First-principles data

| formula | symmetry | functional | isochoric specific heat capacity (298 K) [J g⁻¹ K⁻¹] |
|---|---|---|---|
| Sr2Ca2As2O | I4/mmm | r2SCAN+rVV10 | 0.385 |
| wurtzite-derived Zn3MoN4 | - | DFT (r2SCAN) | 0.431 |
| La3MoO6 | R-3 | r2SCAN+U | 0.346 |
| SrEr2S4 | Pnma | DFT (r2SCAN) | 0.295 |
| ferric orthophosphate (FePO4) | Pna21 | r2SCAN+U | 0.646 |
| alpha-Mg3Bi2 | P-3m1 | r2SCAN+rVV10 | 0.243 |
| SrCa4O5 | C2/m | DFT (r2SCAN) | 0.649 |
| Ca(H2PO4)2·H2O | P-1 | r2SCAN+rVV10 | 0.920 |
| Mn2CrTaO6 | R3 | r2SCAN+U | 0.441 |
| (H3O)BF4 | P-1 | r2SCAN+rVV10 | 1.14 |
| ZnFeF4 | Cmmm | r2SCAN+U | 0.656 |
| K3BiTe3 | P213 | r2SCAN+rVV10 | 0.242 |
| hafnium triselenide (HfSe3) | P21/m | r2SCAN+rVV10 | 0.229 |
| CaSnN2 | R-3m | DFT (r2SCAN) | 0.424 |
| low-temperature 2H-barium manganese trioxide | - | r2SCAN+U | 0.402 |
| KAuS | Cmcm | r2SCAN+rVV10 | 0.263 |